DFT results

compound & space group & method & result \\
\hline
Sc$_3$ZrRh$_4$SbTe$_3$ & P$\bar{4}$3m, cubic & r²SCAN & theoretical least direct gap 1.11 eV; theoretical band gap with spin-orbit coupling 0.93 eV \\
Au$_2$TeBr$_6$ & R$\bar{3}$, rhombohedral & HSE06 & theoretical band gap 2.11 eV \\